{"compound": "lithium cobalt rhodium oxide (LiCo2RhO6)", "space_group": "R3", "method": "r2SCAN", "net magnetic moment μ [μ_B/atom]": 0.20}
{"compound": "LiCoCrO3(PO4)", "space_group": "P1", "method": "r2SCAN+U", "density [g cm⁻³]": 2.90}
{"compound": "beryllium aluminum carbide (Be3AlC2)", "space_group": "P6_3/mmc", "method": "PBEsol", "enthalpy of formation [eV/atom]": -0.19}
{"compound": "potassium gold iodide (KAuI2)", "space_group": "P2_1/c", "method": "r2SCAN+rVV10", "bulk elastic modulus [GPa]": 12}
{"compound": "MoRhP", "space_group": "P-62m", "method": "PBE", "average volume per atom [A^3/atom]": 13.8}
{"compound": "Li2SrSnO4", "space_group": "I-42m", "method": "r2SCAN", "enthalpy of formation [eV/atom]": -2.26}
{"compound": "RbAl(SeO4)2", "space_group": "C2/m", "method": "HSE06", "theoretical band gap [eV]": 5.59}
{"compound": "RbMgP", "space_group": "P4/nmm", "method": "r2SCAN+rVV10", "density [g cm⁻³]": 2.97, "energy above the convex hull of competing phases [meV atom⁻¹]": -118, "cohesive energy (E_coh) [eV/atom]": 2.86}
{"compound": "copper gold sulfide (CuAuS)", "space_group": "Cmcm", "method": "r2SCAN+rVV10", "net magnetic moment μ [μ_B/atom]": 0.00}
{"compound": "Fe5As4", "space_group": "P4mm", "method": "r2SCAN", "theoretical band gap [eV]": 0.00}
{"compound": "La2NbSiN5", "space_group": "Cc", "method": "r2SCAN", "average volume per atom [A^3/atom]": 13.7}
{"compound": "intermetallic EuPtIn4", "space_group": "Cmcm", "method": "r2SCAN", "net magnetic moment μ [μ_B/atom]": 0.00}
{"compound": "potassium manganese oxide (KMn3O6)", "space_group": "Cm", "method": "r2SCAN+U", "density [g cm⁻³]": 3.53, "energy above the convex hull of competing phases [meV atom⁻¹]": 8}
{"compound": "T′-phase Pr2CuO4", "method": "r2SCAN", "density [g cm⁻³]": 6.95, "energy above the convex hull of competing phases [meV atom⁻¹]": -15}
{"compound": "Ba2CaPoO6", "space_group": "P1", "method": "r2SCANh", "enthalpy of formation [eV/atom]": -2.35}
{"compound": "WO2Cl2", "space_group": "Fmm2", "system": "no spin", "method": "r2SCAN+rVV10", "enthalpy of formation [eV/atom]": -1.81, "experiment": "WO2Cl2 (phase not stated): formation enthalpy = -791 kJ/mol, or -1.64 eV/atom (single crystal)"}